First-principles data

compound & symmetry & case & functional & remark & result \\
\hline
SrAl2(PO4)2F2 & P212121 & holes & HSE06 + SOC & The holes are so heavy that they may hop rather than move in bands, which the calculation assumes & S (300 K, doping 1e+18 cm⁻³) 738 uV/K; S (300 K, doping 1e+19 cm⁻³) 540 uV/K; S (300 K, doping 1e+20 cm⁻³) 343 uV/K; S (300 K, doping 1e+21 cm⁻³) 156 uV/K \\
BaSrCaWO$_6$ & P$\bar{1}$ & conduction-band electrons & HSE06 + SOC & - & S (300 K, doping 1e+18 cm⁻³) -580 uV/K; S (300 K, doping 1e+19 cm⁻³) -383 uV/K; S (300 K, doping 1e+20 cm⁻³) -202 uV/K; S (300 K, doping 1e+21 cm⁻³) -76 uV/K \\
Cs$_2$TlBiF$_6$ & Fm$\bar{3}$m & hole transport & HSE06 + SOC & - & S (300 K, doping 1e+18 cm⁻³) 367 uV/K; S (300 K, doping 1e+19 cm⁻³) 180 uV/K; S (300 K, doping 1e+20 cm⁻³) 54 uV/K \\
Ag2SnGeS4 & Pmn21 & holes & HSE06 + SOC & - & S (300 K, doping 1e+18 cm⁻³) 586 uV/K; S (300 K, doping 1e+19 cm⁻³) 389 uV/K; S (300 K, doping 1e+20 cm⁻³) 199 uV/K; S (300 K, doping 1e+21 cm⁻³) 48 uV/K \\
ThGa$_2$ & I4$_1$/amd & conduction-band electrons & r²SCAN + SOC & The undoped crystal's own electrons and holes change the coefficient by 10 μV/K or more up to 10²⁰ per cm³ at 300 K, up to 10²¹ at 600 K and up to 10²¹ at 900 K, and the second set's often at heavier doping and lower temperature too. Those values, of which some even have their sign reversed, hang on the overlap, and on giving electrons and holes the same relaxation time. r2SCAN can close a real gap. HSE06 gives these bands no gap & S (300 K, doping 1e+18 cm⁻³) -2 uV/K; S (300 K, doping 1e+19 cm⁻³) -8 uV/K; S (300 K, doping 1e+20 cm⁻³) -63 uV/K; S (300 K, doping 1e+21 cm⁻³) -70 uV/K \\
LuBi$_3$O$_6$ & R$\bar{3}$ & hole transport & HSE06 + SOC & - & S (300 K, doping 1e+18 cm⁻³) 648 uV/K; S (300 K, doping 1e+19 cm⁻³) 451 uV/K; S (300 K, doping 1e+20 cm⁻³) 262 uV/K; S (300 K, doping 1e+21 cm⁻³) 93 uV/K \\
CsBiO$_2$ & C2/c & hole transport & HSE06 + SOC & - & S (300 K, doping 1e+18 cm⁻³) 674 uV/K; S (300 K, doping 1e+19 cm⁻³) 476 uV/K; S (300 K, doping 1e+20 cm⁻³) 282 uV/K; S (300 K, doping 1e+21 cm⁻³) 112 uV/K \\
6H-RbMgH$_3$ & - & hole transport & r²SCAN + SOC & - & S (300 K, doping 1e+18 cm⁻³) 587 uV/K; S (300 K, doping 1e+19 cm⁻³) 390 uV/K; S (300 K, doping 1e+20 cm⁻³) 199 uV/K; S (300 K, doping 1e+21 cm⁻³) 65 uV/K \\
Nd$_2$O$_2$S & P$\bar{3}$m1 & conduction-band electrons & HSE06 & - & S (300 K, doping 1e+18 cm⁻³) -493 uV/K; S (300 K, doping 1e+19 cm⁻³) -297 uV/K; S (300 K, doping 1e+20 cm⁻³) -124 uV/K; S (300 K, doping 1e+21 cm⁻³) -32 uV/K \\
MgBe$_2$Se$_3$ & Cc & conduction-band electrons & r²SCAN + SOC & - & S (300 K, doping 1e+18 cm⁻³) -374 uV/K; S (300 K, doping 1e+19 cm⁻³) -186 uV/K; S (300 K, doping 1e+20 cm⁻³) -69 uV/K \\
K$_2$TiO$_3$ & Cmcm & conduction-band electrons & HSE06 + SOC & - & S (300 K, doping 1e+18 cm⁻³) -584 uV/K; S (300 K, doping 1e+19 cm⁻³) -387 uV/K; S (300 K, doping 1e+20 cm⁻³) -201 uV/K; S (300 K, doping 1e+21 cm⁻³) -80 uV/K \\
ordered Mg$_{0.25}$Cd$_{0.75}$Te & Amm2 & hole transport & r²SCAN + SOC & - & S (300 K, doping 1e+18 cm⁻³) 484 uV/K; S (300 K, doping 1e+19 cm⁻³) 291 uV/K; S (300 K, doping 1e+20 cm⁻³) 122 uV/K; S (300 K, doping 1e+21 cm⁻³) 33 uV/K \\